Computed values

RbGaSi7P2 [P21/c] | HSE06 | net spin moment: 0.0 Bohr magnetons per atom
HfTiGeO6 [P21/c] | r2SCAN | net spin moment: 0.0 Bohr magnetons per atom
Nb$_{4}$VO$_{5}$ [P4mm] | r2SCAN+U (remark: the magnetic order is undecided) | net spin moment: 0.0 Bohr magnetons per atom
LuCuO$_{3}$ [Ama2] | r2SCAN+U | net spin moment: 0.0 Bohr magnetons per atom
Sn2GeTeSe2 [Pnma] | r2SCAN+rVV10 | net spin moment: 0.0 Bohr magnetons per atom
Li$_{3}$Sc$_{4}$Ni$_{4}$Zn$_{3}$Sb$_{7}$ [R3] | HSE06 | net spin moment: 0.0 Bohr magnetons per atom
LiMnCrO$_{4}$ [P4$_{1}$22] | r2SCAN+U | net spin moment: 0.0 Bohr magnetons per atom
ZnSn$_{2}$O$_{3}$ [Imm2] | r2SCAN+rVV10 | net spin moment: 0.0 Bohr magnetons per atom
CuSnF$_{6}$ [P$\bar{1}$] | r2SCAN+U | net spin moment: 0.0 Bohr magnetons per atom
Al$_{2}$SiSe [I$\bar{4}$2d] | HSE06 | net spin moment: 0.0 Bohr magnetons per atom
SrBiGaTiO$_{6}$ [Pm] | r2SCAN | net spin moment: 0.0 Bohr magnetons per atom
BS [C2/m] | optB86b-vdW | net spin moment: 0.0 Bohr magnetons per atom
Sc4HO2 [P-42m] | r2SCAN+rVV10 (remark: the magnetic order is undecided) | net spin moment: 0.1 Bohr magnetons per atom
TiWO$_{5}$ [P2$_{1}$/c] | r2SCAN+U | net spin moment: 0.0 Bohr magnetons per atom
Bi$_{3}$Ti$_{3}$O$_{11}$ [P2/c] | r2SCAN | net spin moment: 0.0 Bohr magnetons per atom
Sc$_{3}$TcC$_{4}$ [Immm] | r2SCAN | net spin moment: 0.0 Bohr magnetons per atom